When C25H20N2O8 (P1, #1) is calculated with r2SCAN+rVV10, the energy above hull is 331 meV/atom, the cohesive energy is 5.12 eV/atom and the density is 1.52 g/cm³.
When Pr8CoGa3 (P63mc) is calculated with r2SCAN meta-GGA, the bulk modulus is 44 GPa.
We ran r2SCAN meta-GGA on Bi2Sr2O5 (Ima2, #46) and found that its energy above hull is 121 meV/atom, its cohesive energy is 4.49 eV/atom, its density is 6.95 g/cm³ and its formation energy with spin-orbit coupling is -1.922 eV/atom. When Bi2Sr2O5 (phase not stated) is measured, the density is 6.628 g/cm³ (from XRD lattice parameters).
We ran r2SCAN+rVV10 on Na3Sm2DySe6 (C2/m) and found that its electron mass (along b) is 0.44 m_e, its electron mass (along a) is 0.44 m_e and its electron mass (normal to the ab plane) is 0.64 m_e.
When Na2Ba2BiSb (P-6m2) is calculated with r2SCAN+rVV10, the electron mass (in the ab plane) is 0.28 m_e and the electron mass (along c) is 0.51 m_e.
We ran r2SCAN meta-GGA on CuNa5As2 (P63/mmc, #194) and found that its quadrupole coupling size (As) is 1.09 MHz and its highest NQR line (As) is 0.546 MHz.
When ZnSr2SbAs (Cmc21, #36) is calculated with r2SCAN+rVV10, the quadrupole coupling size (Sb) is 299 MHz, the highest NQR line (Sb) is 83.4 MHz, the field gradient Vzz (As) is -13.1 ×10²¹ V/m², the field gradient's asymmetry (As) is 0.82, the quadrupole coupling size (As) is 98.3 MHz and the highest NQR line (As) is 54.4 MHz.
When ZnIr2Sr (R-3m, #166) is calculated with r2SCAN meta-GGA, the states at the Fermi level per eV per atom of its element (Sr 4d) is 0.081, the states at the Fermi level per eV per atom of its element (Ir 5d) is 1.27 and the states at the Fermi level per eV per atom of its element (Zn 3d) is 0.037.
When In8AuCa2 (P4/mmm, #123) is calculated with r2SCAN meta-GGA, the states at the Fermi level per eV per atom of its element (Ca 3d) is 0.38, the states at the Fermi level per eV per atom of its element (Au 5d) is 0.099, the states at the Fermi level per eV per atom of its element (In 5s) is 0.10 and the states at the Fermi level per eV per atom of its element (In 5p) is 0.33.
We ran r2SCAN+U on FeCuAgO4 (C2/m, #12) and found that its elastic constant (C11) is 124 GPa, its elastic constant (C12) is 84.7 GPa, its elastic constant (C13) is 104 GPa, its elastic constant (C22) is 210 GPa, its elastic constant (C23) is 79.7 GPa and its elastic constant (C33) is 170 GPa.
When Cu3MnP4O16 (Pm, #6) is calculated with r2SCAN+U, the other spins edge below the valence band top is 0.10 eV and the other spins edge above the conduction band bottom is 0.43 eV.
We ran r2SCAN meta-GGA on Co9WTa2 (P4/mmm, #123) and found that its interband ε2 (3 eV) is 30 and its interband ε2 (5 eV) is 8.0.